Compound	Space group	Method	Atomic volume [Å^3/atom]
Ca2F6Sr	I4/mmm	PET-MAD-S 1.6 (machine-learned potential)	14
InN4Ti3	Pm-3m	PET-MAD-S 1.6 (machine-learned potential)	10